According to r²SCAN+rVV10 with HSE06 band edges, a cubic PrH2(110)/orthorhombic Sb2Se3(101) stack (remark: this method failed a lab check: a barrier's change between two metals on one substrate; 4f levels left out) has an electron barrier of 0.112 eV and a hole barrier of 1.23 eV.

At the r²SCAN+rVV10 with HSE06 band edges level, Fd-3m ZrMo2(100) on Cmc21 Ca3Ti2O7(100) (remark: this method failed a lab check: a barrier's change between two metals on one substrate) shows an electron barrier of 0.268 eV and a hole barrier of 3.76 eV.

At the r²SCAN with HSE06 band edges level, the VSi2–SiGe(001) interface shows an electron barrier of 0.723 eV and a hole barrier of 0.312 eV.

According to r²SCAN+rVV10 with HSE06 band edges, a cubic Nb3Sn(100)/tetragonal ZnP2(001) stack (remark: this method failed a lab check: a barrier's change between two metals on one substrate) has an electron barrier of 1.01 eV and a hole barrier of 1.11 eV.

According to r²SCAN+rVV10 with HSE06 band edges, Pnma Ni2Si(001) on R-3c Ba3W2O9(01-12) (remark: this method failed a lab check: a barrier's change between two metals on one substrate) has an electron barrier of 1.06 eV and a hole barrier of 3.86 eV.

According to r²SCAN+rVV10 with HSE06 band edges, monolayer SnS2 on In(101) (remark: this method failed a lab check: a barrier's change between two contacts, against spectra) has an electron barrier of 0.155 eV and a hole barrier of 2.31 eV.

According to r²SCAN+rVV10 with HSE06 band edges, Pnma PtSi(101) on P-3m1 CaCd2P2(0001) (remark: this method failed a lab check: a barrier's change between two metals on one substrate) has an electron barrier of 1.07 eV and a hole barrier of 0.545 eV.

According to r²SCAN+rVV10 with HSE06 band edges, a D03 LaMg3(100)/SnSe(010) (Cmcm) stack (remark: this method failed a lab check: a barrier's change between two metals on one substrate) has an electron barrier of -0.156 eV and a hole barrier of 0.645 eV.

According to r²SCAN+rVV10 with HSE06 band edges, a 3C-Ag(111)/cubic La2Hf2O7(110) stack (remark: this method failed a lab check: a barrier's change between two metals on one substrate) has an electron barrier of 2.59 eV and a hole barrier of 3.31 eV.

According to r²SCAN+rVV10 with HSE06 band edges, a tetragonal MnIr(110)/monoclinic LuNbO4(010) stack (remark: this method failed a lab check: a barrier's change between two metals on one substrate) has an electron barrier of 0.943 eV and a hole barrier of 4.26 eV.

According to r²SCAN+rVV10 with HSE06 band edges, the β-YF3-type YF3(111)/Ni(001) interface has an electron barrier of 3.97 eV.

According to r²SCAN with hybrid band edges, the GaN–Hf2Pr2O7 interface (remark: a learned potential made the glass; this method failed a lab check: barrier for electrons; 4f levels left out) has an electron barrier of 1.60 eV.

According to r²SCAN with HSE06 band edges, the SrGe–Ge(110) interface has an electron barrier of 0.552 eV and a hole barrier of 0.101 eV.

At the r²SCAN+rVV10 with HSE06 band edges level, monolayer ZrS2/Bi(01-12) (remark: this method failed a lab check: a barrier's change between two contacts, against spectra) shows an electron barrier of 0.287 eV and a hole barrier of 1.70 eV.

At the r²SCAN+rVV10 with HSE06 band edges level, a hexagonal TiSe(10-10)/α-CaF2(111) stack (remark: this method failed a lab check: a barrier's change between two metals on one substrate) shows an electron barrier of 2.52 eV and a hole barrier of 6.97 eV.

At the r²SCAN with HSE06 band edges level, the Gd3Si5–AlGaSb2(001) interface (remark: this method failed a lab check: a barrier's change between two contacts on one III–V crystal; this method failed a lab check: a barrier's change between two nitrides or other such compounds on Si or Ge; 4f levels left out) shows an electron barrier of 0.329 eV and a hole barrier of 0.519 eV.

According to r²SCAN+rVV10 with HSE06 band edges, a hexagonal Ta3AlC2(0001)/Nowotny–Juza LiZnP(110) stack (remark: this method failed a lab check: a barrier's change between two metals on one substrate) has an electron barrier of 0.537 eV and a hole barrier of 1.32 eV.

At the r²SCAN with HSE06 band edges level, IrSi on CdTe(110) (remark: this method failed a lab check: a barrier's change between two contacts on one III–V crystal; this method failed a lab check: a barrier's change between two nitrides or other such compounds on Si or Ge) shows an electron barrier of 0.155 eV and a hole barrier of 1.09 eV.

According to r²SCAN with HSE06 band edges, Hf on AlGaAs2(001) (remark: this method failed a lab check: a barrier's change between two contacts on one III–V crystal; this method failed a lab check: a barrier's change between two nitrides or other such compounds on Si or Ge) has an electron barrier of 0.677 eV and a hole barrier of 1.06 eV.

According to r²SCAN+rVV10 with HSE06 band edges, a hexagonal Zn(0001)/tetragonal AlInAs2(100) [zincblende (110)] stack (remark: this method failed a lab check: a barrier's change between two metals on one substrate) has an electron barrier of 0.701 eV and a hole barrier of 0.697 eV.

According to r²SCAN+rVV10 with HSE06 band edges, a 3C-Ag(110)/cubic Rb2PtCl6(110) stack (remark: this method failed a lab check: a barrier's change between two metals on one substrate) has an electron barrier of 0.374 eV and a hole barrier of 2.64 eV.

According to r²SCAN+rVV10 with HSE06 band edges, the A-type sesquioxide-type La2O3(0001)/Pd(001) interface has an electron barrier of 2.67 eV.

At the r²SCAN+rVV10 with HSE06 band edges level, a full-Heusler Co2FeAl(110)/cubic Si(100) stack, coincidence cell 3 (remark: this method failed a lab check: a barrier's change between two metals on one substrate) shows an electron barrier of 0.562 eV and a hole barrier of 0.554 eV.

At the r²SCAN+rVV10 with HSE06 band edges level, Pm-3m NbO(110) on P-3m1 CaMg2Bi2(0001) (remark: this method failed a lab check: a barrier's change between two metals on one substrate) shows an electron barrier of 0.391 eV.

According to r²SCAN+rVV10 with HSE06 band edges, a trigonal HfTe2(0001)/trigonal CaZn2P2(0001) stack (remark: this method failed a lab check: a barrier's change between two metals on one substrate) has an electron barrier of 1.47 eV and a hole barrier of 0.0237 eV.

At the r²SCAN+rVV10 with HSE06 band edges level, Pm-3m TiRe(110) on P4/nmm LaSF(001) (remark: this method failed a lab check: a barrier's change between two metals on one substrate) shows an electron barrier of -0.0742 eV and a hole barrier of 2.43 eV.

At the r²SCAN+rVV10 with HSE06 band edges level, Fm-3m TiN(100) on I-42d AgGaS2(101) (remark: this method failed a lab check: a barrier's change between two metals on one substrate) shows an electron barrier of 0.478 eV and a hole barrier of 1.79 eV.

At the r²SCAN+rVV10 with HSE06 band edges level, a 3C-Ag(110)/rhombohedral KLaTe2(0001) stack, coincidence cell 3 (remark: this method failed a lab check: a barrier's change between two metals on one substrate) shows an electron barrier of 1.99 eV and a hole barrier of -0.0315 eV.

According to r²SCAN+rVV10 with HSE06 band edges, Fm-3m PrH2(110) on F-43m BN(110) (remark: this method failed a lab check: a barrier's change between two metals on one substrate; 4f levels left out) has an electron barrier of 1.86 eV and a hole barrier of 3.93 eV.

At the r²SCAN+rVV10 with HSE06 band edges level, monolayer SnSe/TaS2 (remark: this method failed a lab check: a barrier's change between two contacts, against spectra) shows an electron barrier of 1.55 eV and a hole barrier of -0.00712 eV.

At the r²SCAN+rVV10 with HSE06 band edges level, I4/m Ti5Se4(100) on P63mc AlN(11-20) (remark: this method failed a lab check: a barrier's change between two metals on one substrate) shows an electron barrier of 2.65 eV and a hole barrier of 3.00 eV.

At the r²SCAN+rVV10 with HSE06 band edges level, monolayer ZrSe2/Pd(110) (remark: this method failed a lab check: a barrier's change between two contacts, against spectra) shows an electron barrier of 0.455 eV and a hole barrier of 0.588 eV.